Computed values

crystal	space group	system	measured	theory	remark	result
Ca2Y2AgAuTe6	Amm2	(001) in-plane biaxial strain of -2%	-	DFT (r2SCAN)	-	strain energy 5.804 meV/atom; mean biaxial stress (tension positive) -1.610 GPa
Pb2SiGe3	Cm	under an applied pressure of 2 GPa	-	hybrid DFT (HSE06)	-	average DOS within approximately ±0.2 eV of the Fermi level 0.026 states/eV per atom
K2PtS2	Immm	-	-	DFT-PBEsol	-	formation energy -0.98 eV/atom
Hf3CO2	Immm	+2% biaxial strain in the (001) plane	-	hybrid DFT (HSE06)	without LO-TO splitting	maximum zone-center phonon frequency (no LO-TO splitting) 702 cm-1
Ga2Al4P3As3	P3m1	-	-	r2SCANh	-	calculated E_g (direct) 2.332 eV
BaCaAlAu2	I-4m2	-	-	DFT (r2SCAN)	-	ρ × λ parallel to the c axis 31.17 10⁻¹⁶ Ω m²
NaHgSbTe4	I-4	-	-	HSE12s	-	C33 14.75 GPa; C44 4.17 GPa; ν (Hill average) 0.359; speed of sound (longitudinal, polycrystalline) 1.823 km s⁻¹; aggregate shear-wave velocity V_S 0.855 km s⁻¹; Debye temperature from elastic constants 82.99 K
LiScAuTl	F-43m	-	-	DFT-PBEsol	-	formation energy -0.51 eV/atom
MgHg6Te7	R3m	-	-	hybrid DFT (HSE06)	-	calculated energy gap 0.17 eV
Si7C	I-42m	-	-	PET-OMAD-S (machine-learned potential)	-	C44 81.06 GPa; ν (Hill average) 0.247; calculated Vickers hardness (empirical relation) 10.07 GPa; speed of sound (longitudinal, polycrystalline) 8.835 km s⁻¹; aggregate shear-wave velocity V_S 5.122 km s⁻¹; Debye temperature from elastic constants 657.7 K
Lu2CrAuC	P4/mmm	under an applied pressure of 4 GPa	-	r2SCAN+SOC	-	magnetization M 0.50 μB/atom
HfTiRu2	Fm-3m	under biaxial strain of +2.4% in the (001) plane, other dimensions fixed	-	hybrid DFT (HSE06)	-	lowest Γ-point phonon frequency excluding acoustic modes (imaginary reported as negative) 161.9 cm-1
In2SnS	I-42d	-	-	DFT (LDA)	-	volume per atom 29.6 A^3/atom
In3BP3As	R3m	-	-	optB86b-vdW	doubtful: it includes the strain energy of another functional's geometry	formation energy 0.09 eV/atom
Sr5Al	R32	-	-	DFT (r2SCAN)	doubtful: the average over energy may be far from the value at the Fermi level itself, and can even change the other way	average DOS within approximately ±0.2 eV of the Fermi level 1.150 states/eV per atom
ZnGa	R-3m	-	-	DFT (LDA)	-	average DOS within approximately ±0.2 eV of the Fermi level 0.263 states/eV per atom; mean carrier speed at the Fermi energy 15.34 10⁵ m/s
TiRhAg2Al8	P422	-	-	DFT-PBEsol	-	formation energy -0.17 eV/atom
Nb2WVC4	Cm	-	-	HISS+SOC	-	volume per atom 10.5 A^3/atom
BaIn2Te2Se2	C2	-	-	DFT-PBEsol	doubtful	m_e* 0.29 m_e
Pb6SSe5	C2/m	-	-	PET-OMat-S (machine-learned potential)	-	formation energy -0.56 eV/atom
chalcopyrite MgSiAs2	I-42d	-2% biaxial strain in the (110) plane	-	DFT (r2SCAN)	-	(110) out-of-plane strain 1.766 %
titanite-type CaGe2O5	C2/c	(001) in-plane biaxial strain of -1%	unstrained CaGe2O5 (phase not stated): static permittivity = 10.9 (ceramic, at 10 GHz)	DFT (r2SCAN)	-	static dielectric constant ε_0 11.3
GaSc4N5	I4/m	-	-	DFT (r2SCAN)	-	incompressibility 213 GPa
PbSeS	Pmn21	-	-	hybrid DFT (HSE06)	-	ρ_calc 5.838 g/cm³; mean nearest-neighbour (NN) spacing 2.472 Å; lattice parameter a 4.526 Å; lattice constant b 5.544 Å; unit-cell parameter c 7.215 Å; nearest-neighbor distance averaged over Se atoms 2.218 Å